Calculations on a C atom (in C12H31MoN4; bonded to N and 3 C; C-N 1.44 Å, C-C 1.54 Å) of the adsorbed product of the step O-H* + Mo(NtBu)2(NMe2)2 → O-Mo(NtBu)(NHtBu)(NMe2)2* on OH-terminated α-cristobalite SiO2(101) bearing 4.9 single Si–OH groups per square nanometer (surface concentration Γ = 0.61 nm⁻²) with r2SCAN ΔSCF on r2SCAN+rVV10 geometries (remark: its lab check passed, but had no case like this; the product may have lower forms) yield a C 1s binding energy (referenced to the vacuum level of the adsorbate-free surface, calibrated to one measured line) of 292.01 eV.